Calculated properties

Calculations on hexagonal WMoN$_2$ (P6$_3$/mmc) with GGA-PBEsol yield a formation energy of -0.56 eV per atom. With revPBE+D3(BJ), we obtain for Ga4AlAs3Sb2 (Cm) (remark: doubtful: it includes the strain energy of another functional's geometry) a formation energy of -0.18 eV per atom. Calculations on a sheet of ZrTe2 (P-3m1) (1 layer) with PBE+D3(BJ) yield a formation energy of -0.74 eV per atom. With PBE+D3(BJ), we obtain for monoclinic TaSn$_2$S$_3$Se$_3$ (Cm) a formation energy of -0.59 eV per atom. Calculations on trigonal Ga$_2$NAs (P3m1) with GGA-PBEsol yield a formation energy of -0.10 eV per atom. Measurements on NiS2 (Pa-3) find a formation enthalpy of -131.4 kJ/mol (298 K). With revPBE, we obtain for pyrite-type nickel disulfide (Pa$\bar{3}$) (remark: doubtful: it includes the strain energy of another functional's geometry) a formation energy of -0.11 eV per atom. With PET-OMat-S+D3(BJ) (machine-learned potential), we obtain for trigonal CdZn$_3$S$_2$Se$_2$ (P3m1) a formation energy of -0.71 eV per atom. Calculations on orthorhombic Nb$_2$S$_3$Te (Pmn2$_1$) with DFT-LDA (remark: doubtful: it includes the strain energy of another functional's geometry) yield a formation energy of -1.04 eV per atom.